Simulation summary

Cu at the Ru(0001)/TiN(001) coincidence interface (substituting on the most compressed Ru site, one solute atom per 1.01 nm², matched at 16:11 surface cells, rotated by 4.3°, TiN strained by 3.1% and -0.2%) was studied in r2SCAN (remark: not checked against measurements; an idealized interface, with no sites tried inside the TiN), where its solute binding energy relative to a substitutional site in bulk Ru, negative if bound equals -0.45 eV. Within r2SCAN, Si impurity at the (112̄4) symmetric tilt boundary with [11̄00] tilt axis in hexagonal close-packed Ru (substituting on the most compressed Ru site, one solute atom per 0.65 nm²) (remark: this method missed its lab check) is found to have a solute binding energy relative to a substitutional site in bulk Ru, negative if bound of -0.21 eV. Cu at the coincidence interface of Ru(0001) with O-terminated α-quartz SiO2(0001) (one solute atom per 0.82 nm², matched at 13:4 surface cells, rotated by 13.9°, SiO2 strained by -0.9% and -0.9%) was studied in PBEsol (remark: not checked against measurements; an idealized interface, with no sites tried inside the SiO2), where its solute binding energy at the most stable site relative to a substitutional site in bulk Ru, negative if bound equals -0.99 eV. Within r2SCAN, Cu at the Ru(0001)/β-Si₃N₄(0001) coincidence interface (substituting for Ru 0.9 Å from the interface plane, one solute atom per 1.58 nm², matched at 25:3 surface cells, rotated by 30°, Si3N4 strained by 2.6% and 2.6%) (remark: not checked against measurements; an idealized interface, with no sites tried inside the Si3N4) is found to have a solute binding energy relative to a substitutional site in bulk Ru, negative if bound of -0.54 eV.